DFT results

HSE06 ΔSCF on r2SCAN+rVV10 geometries run on bare In0.5Ga0.5As(110) surface (remark: its lab check passed, but had no case like this; the alloy is an ordered stand-in; its calibration, in a metal, may not carry over) finished: In 3d5/2 core ionization energy at an interior site around 4 Å deep (from the vacuum level, calibrated to one experimental peak) = 448.97 eV, Ga 2p3/2 core ionization energy at an interior site around 4 Å deep (from the vacuum level, calibrated to one experimental peak) = 1121.81 eV, As 3d5/2 core ionization energy at an interior site around 4 Å deep (from the vacuum level, calibrated to one experimental peak) = 45.52 eV
r2SCAN-D4//ωB97X-D3(BJ) run on dissociation of gaseous Ru(CO)4(NH3) into Ru(CO)4 and NH3 (remark: not checked against measurements) finished: ΔE_diss(0 K) = 0.97 eV
transition-state theory on HSE06-D3(BJ)//r2SCAN+rVV10 run on hydroxylated ZrO2(-111) in the monoclinic phase, with 4.5 bridging OH/nm², reaction O-H* + MoCl5 → O-MoCl4* + HCl, surface cell area 1.33 nm², p = 10 Pa (remark: r2SCAN+rVV10 missed its lab check on sticking probabilities; a lower path may exist; with estimated vibrations) finished: log10 of the reverse rate constant in s⁻¹ at 250 °C = 0.2, log10 of the reactive sticking coefficient at 250 °C = 0.0
scalar-relativistic r2SCAN run on two-atom system of uncharged Rb and Cd in free space, lowest-energy state found, μ > 0 for Cd(δ+) polarity finished: dipole moment at R = 0.3 Å = -0.14 D, dipole moment at R = 0.35 Å = -2.22 D, dipole moment at R = 0.4 Å = -0.76 D, dipole moment at R = 0.45 Å = 1.81 D, dipole moment at R = 0.5 Å = -1.78 D, dipole moment at R = 0.6 Å = -4.13 D
HSE06 on r2SCAN geometries run on a-InGaZnO (In:Ga:Zn = 3:1:2), O atom (bonded to 1 In and 3 Zn; 3.71 Å from the defect) at an O vacancy (charge 0; the missing O was bonded to 2 In and 1 Ga; nearest metals Ga at 1.5 Å, In at 1.8 Å, In at 2.5 Å, Ga at 3.4 Å and Zn at 3.5 Å) (remark: such values missed their lab check; a learned potential made the glass) finished: C_Q(¹⁷O) = 2.92 MHz
r2SCAN run on S on a Ni site at the Σ5 (310)[001] symmetric tilt grain boundary of CaF2-type NiSi2, 1 solute atom per 0.92 nm² (remark: not checked against measurements; the solute relaxes over 1 Å off that site) finished: segregation energy at the most stable site, relative to a substitutional site in bulk NiSi2 (negative = favorable segregation) = -2.62 eV
ωB97M-V//ωB97X-D3(BJ) run on the gas-phase dissociative electron attachment e⁻ + Ta(NEt2)2 → Ta(NEt2)⁻ + NEt2 (remark: not checked against measurements) finished: minimum energy thermochemically required for the reaction at 0 K = 3.75 eV
ωB97M-V/SMD//B3LYP-D4 run on wet-etch step in which aqueous OH⁻ breaks the Ga-O bond of the Ga2O3 cluster model Ga(OH)2(H2O)-OGa(OH)2(H2O), with 3 extra water molecules treated explicitly, 1 mol L⁻¹ etchant, via hydrolysis (remark: this method missed its lab check; the change with temperature is unreliable; the metal has fewer neighbors than in many solids, so may react far more easily than its film; the metal may hold too few waters; ωB97M-V's barriers on metals are below measured ones; forms with a further bridge, which can be much lower, were left out) finished: Gibbs free energy barrier at 80 °C (largest rise from the reactants or any preceding minimum) = 29.0 kJ mol⁻¹, base-10 logarithm of the per-bond Eyring rate in s⁻¹ at 80 °C and an etchant concentration of 1 mol L⁻¹ = 8.6
r2SCAN run on tetragonal LaOsSi3 (I4mm), r2SCAN-optimized geometry finished: average Fermi velocity = 6.12 ×10⁵ m/s
r2SCAN on r2SCAN+rVV10 geometries run on bare AlN(10-10) surface, Cl atom (in ClMoO2; bonded to Mo, and to Al of the surface) of reacted MoO2Cl2 (split into ClMoO2 (on Al and N) and Cl (on Al)), surface concentration Γ = 1.08 nm⁻² (remark: other products may be lower) finished: Bader charge on Cl in the ground state = -0.74 e, Bader charge of Cl with the core hole (hole charge included) = 0.00 e, adsorbate Bader electron gain in the core-hole state (overstates charge transfer) = 0.26
ωB97M-V//ωB97X-D3(BJ) run on gas-phase ligand exchange between SiHCl3 and BCl3 to form SiCl4 and BHCl2 (remark: not checked against measurements) finished: activation enthalpy at 298 K relative to the separated reactants on the singlet surface = 116.1 kJ mol⁻¹
a collision-limit estimate on ωB97M(2)//PBE0-D3(BJ) run on gas-phase reaction V(iBu)4 → V(iBu)3 + iBu (remark: not checked against measurements) finished: log10 k∞ (s⁻¹), upper bound, 200 °C = -1.4, log10 k∞ (s⁻¹), upper bound, 300 °C = 2.4, log10 k∞ (s⁻¹), upper bound, 400 °C = 5.1
r2SCAN+rVV10 run on unmodified (10-10) surface of B4-type (wurtzite) ZnO, reaction Zn* + 2 CH3OH(g) → Zn vacancy holding 2 H + Zn(OCH3)2(g) at a top Zn atom (originally bonded to 3 O), in-plane supercell area: 1.34 nm2 (remark: this method missed its lab check on which materials etch) finished: overall reaction energy per removed atom = 0.98 eV
unimolecular rate theory on ωB97M(2)//PBE0-D3(BJ) run on gaseous WCl4, 10 Pa in 100 Pa N2 (remark: the same calculation in ωB97M-V missed its lab check on main-group rates) finished: upper bound on the total one-step unimolecular decomposition rate constant, as log10(k/s⁻¹), at 100 °C = -34.6, upper bound on the total one-step unimolecular decomposition rate constant, as log10(k/s⁻¹), at 200 °C = -23.9, upper bound on the total one-step unimolecular decomposition rate constant, as log10(k/s⁻¹), at 300 °C = -17.1, upper bound on the total one-step unimolecular decomposition rate constant, as log10(k/s⁻¹), at 400 °C = -12.5
r2SCAN+rVV10 run on free-standing (101)-oriented anatase TiO2 film (I41/amd, 3 cation layers thick), nothing adsorbed on either face (remark: not checked against measurements) finished: interlayer spacing between cation layers 1 and 2 (numbered from the surface, averaged over both faces) = 3.503 Å
r2SCAN+rVV10 run on a free-standing (010) film of 6 cation layers cut from polar orthorhombic (Pca21) HfO2, polar axis c, with 3 H2O taken up on each face per 26 Å² cell (remark: not checked against measurements; some molecules are loosely bound and turn easily; sensitive to the arrangement of H; the k-mesh can miss a band edge) finished: EA (bulk band edge, higher-vacuum-level surface) = 1.45 eV, bulk-referenced electron affinity (lower-vacuum-level side) = 1.41 eV
rev-vdW-DF2//r2SCAN+rVV10 run on TiN(111) terminated by a full O overlayer where the next N plane would sit, with one H per three O, HfI4 adsorbed, 0.93 nm² periodic slab model (remark: not checked against measurements) finished: molecular adsorption energy (negative if bound) = -1.23 eV
r2SCAN run on a-In2O3, O atom (bonded to 4 In; to 3 In without the defect; 2.91 Å from the defect) at interstitial H (charge -1; as a hydroxyl; nearest metals In at 2.2 Å, In at 2.4 Å, In at 2.5 Å, In at 3.0 Å and In at 3.4 Å) (remark: not checked against measurements; a learned potential made the glass; it may ionize in a larger cell; metals trap two of the electrons, and in HSE06 such forms are almost never as stable as charge +1; without the cell's charged background, about 0.2 eV higher per unit of positive charge; with the core hole its sign may differ) finished: initial-state O 1s core-level binding energy shift relative to the O average in the defect-free film = 0.77 eV, initial-state chemical shift of the O 1s XPS binding energy from the same atom's defect-free value = -0.01 eV
ωB97M-V//PBE0-D3(BJ) run on gas-phase reaction [Li(OiPr)]2 → 2 Li(OiPr) (remark: not checked against measurements) finished: 298 K dissociation enthalpy = 236.3 kJ mol⁻¹, ΔG_rxn at 298 K and 1 bar = 185 kJ mol⁻¹, ΔG_rxn at 500 K and 1 bar = 146 kJ mol⁻¹, ΔG_rxn at 700 K and 1 bar = 107 kJ mol⁻¹
LAK on r2SCAN geometries run on a-InGaZnO (In:Ga:Zn = 4:2:3), In atom (bonded to 6 O; 3.84 Å from the defect) at interstitial H (charge -1; as H on metal; nearest metals Zn at 1.6 Å, In at 2.1 Å, In at 2.9 Å, In at 3.0 Å and In at 3.1 Å) (remark: such values missed their lab check, which had only other elements; a learned potential made the glass; usually not the lowest form at this charge) finished: indium-115 quadrupolar coupling C_Q = -178 MHz
HSE06 run on beta-trisilicon tetranitride, O_i-O_i pair, charge -1, spin 1/2, about C1 symmetry, nucleus: O with 2 Si at 1.59 to 1.79 Å, part of the defect, 2.64 Å from the atom with the most spin finished: isotropic hyperfine interaction with the oxygen-17 nucleus = 0.75 MHz, uniaxial hyperfine constant b of the oxygen-17 nucleus (A∥ = a + 2b) = 0.21 MHz, e²qQ/h for ¹⁷O = 4.43 MHz, nuclear quadrupole coupling asymmetry η = 0.51, spin density integrated over the atom's Voronoi cell = -0.004 electrons, l = 1 component of the spin population in the atom's PAW sphere = -0.003 electrons
a collision-limit estimate on CCSD(T)//PBE0-D3(BJ) run on gas-phase reaction ReCp(CO)2(OH2) → ReCp(CO)2 + H2O (remark: not checked against measurements) finished: log10 k∞ (s⁻¹), upper bound, 200 °C = 6.6, log10 k∞ (s⁻¹), upper bound, 300 °C = 8.5, log10 k∞ (s⁻¹), upper bound, 400 °C = 9.7
ωB97M-V//PBE0-D3(BJ) run on gas-phase reaction MoO2(NMe2)2 → MoO2(NMe2) + NMe2 (remark: not checked against measurements) finished: bond dissociation enthalpy, ΔH_298 = 317.4 kJ mol⁻¹, ΔG_rxn at 298 K and 1 bar = 258 kJ mol⁻¹, ΔG_rxn at 500 K and 1 bar = 217 kJ mol⁻¹, ΔG_rxn at 700 K and 1 bar = 177 kJ mol⁻¹
PBE0-D3(BJ)//ωB97X-D3(BJ) run on gas-phase dissociative ionization e⁻ + AlH(NEtMe2) → AlH⁺ + NEtMe2 + 2 e⁻ (remark: not checked against measurements) finished: minimum energy thermochemically required for the reaction at 0 K = 8.91 eV
ωB97M-V//ωB97X-D3(BJ) run on the gas-phase ligand exchange TiCpCl3 + AlH3 → TiHCpCl2 + AlH2Cl (remark: not checked against measurements) finished: ΔH_rxn at 298 K = -21.7 kJ mol⁻¹, free enthalpy of reaction ΔrG at 100 °C and 1 bar = -23.6 kJ mol⁻¹, free enthalpy of reaction ΔrG at 200 °C and 1 bar = -24.1 kJ mol⁻¹, free enthalpy of reaction ΔrG at 300 °C and 1 bar = -24.5 kJ mol⁻¹, free enthalpy of reaction ΔrG at 400 °C and 1 bar = -25.0 kJ mol⁻¹
LDA run on TiO2 (anatase, 8 f.u.) with Ti partially replaced by 1 Ca and 2 Ta, most stable ordering identified (P1), optimized at zero stress, undistorted anatase axes labeled so that a ≤ b, single-domain state at 0 K and fixed strain (remark: the same calculation in r2SCAN+rVV10 missed its lab check; the cell is polar, so this may be a frozen ferroelectric's response) finished: minimum eigenvalue of the total (electronic + ionic) dielectric tensor = 20.3, intermediate principal static dielectric constant = 39.2, largest principal static dielectric constant = 72.4
LDA run on GaN (wurtzite), Zn content 16.7% and Nb content 8.33% of cation sites, unstressed, disorder represented by a single Ga36Zn8Nb4N48 quasirandom cell (remark: not checked against measurements) finished: ε11^S (static, ⊥ c) = 11.22, κ33 (static, fixed strain) = 12.68
r2SCAN+rVV10 on rescaled rev-vdW-DF2 geometries run on Rh(111) with subsurface interstitial S, 1.8 S/nm², most stable site at a depth of 2.15–4.3 Å (remark: the same calculation in rev-vdW-DF2 missed its lab check on pure metals; the slab may have a lower magnetic state) finished: absorption energy E_abs (S from gaseous H2S minus H2, negative values exothermic) = 2.07 eV, relative energy vs. surface S = 4.58 eV
ωB97X-D3(BJ) run on gaseous Ti(CF3)Cl3⁻, doublet, anion of: trichloro(trifluoromethyl)titanium finished: lowest Hirshfeld spin population (Nα − Nβ) on one Cl atom = 0.01, highest Hirshfeld spin population among the chlorine atoms = 0.03
transition-state theory on optB88-vdW//r2SCAN+rVV10 run on OH-terminated amorphous SiO2 (4.1 OH nm⁻²), reaction C4H10O3P* + H2O → BuPO3H2 + OH* at a full inhibitor layer of butylphosphonic acid (bound by BuPO3H2 + OH* → PC4H10O3* + H2O; 3.4 per nm²), surface cell area 1.45 nm², p = 10 Pa (remark: r2SCAN+rVV10 missed its lab check on layers' densities and losses; one patch of a glass that a learned potential made; the loss may only thin the layer; the saddle covers only part of the step; the slab has a lower form; the top comes before the co-reactant splits) finished: common logarithm of the net per-site reaction rate in s⁻¹ at 150 °C, competition from other reactions ignored = -5.7, common logarithm of the net per-site reaction rate in s⁻¹ at 250 °C, competition from other reactions ignored = -4.4, common logarithm of the net per-site reaction rate in s⁻¹ at 350 °C, competition from other reactions ignored = -3.5, common logarithm of the net per-site reaction rate in s⁻¹ at 450 °C, competition from other reactions ignored = -2.9
rev-vdW-DF2//r2SCAN+rVV10 run on bare W(110), reaction Hf(NEtMe)4 → Hf(NEtMe)3* + NEtMe* (Hf(NEtMe)4 = tetrakis(ethylmethylamido)hafnium) at a full inhibitor layer of ethanol (bound by EtOH → C2H5O* + ½ H2; 6.7 per nm²), less one molecule per cell,, 1.48 nm² cell (remark: not checked against measurements; a product has no bond to the surface, and might desorb; the reference layer relaxed to a lower form) finished: energy of the adsorbed products relative to the separated reactants = 1.72 eV
PBEsol on rescaled r2SCAN geometries run on one oxygen atom introduced into the amorphous Ta50N32O18 structure, mean across simulation boxes, uncorrected for zero-point motion (remark: not checked against measurements; the chain of hops may not join up in DFT; exchange with the host's own atoms wasn't searched, and may be easier; for H in metallic glasses such barriers are mostly above the measured ones; a learned potential made the glass) finished: Ea,perm (per atom, vs. triplet O2 gas) = -1.66 eV, activation energy for diffusion = 2.49 eV